DFT results

gaseous VCl3(NEt2), name: trichloro(diethylamido)vanadium / ωB97X-D3(BJ) / Hirshfeld charge on the V atom: 0.35 e / least positive Hirshfeld charge on one Cl atom: -0.17 e / most positive Hirshfeld charge on one Cl atom: -0.15 e / Hirshfeld charge on the diethylamido ligand: 0.15 e / Hirshfeld spin population on the V atom: 1.07 / lowest Hirshfeld spin population on one Cl atom: 0.02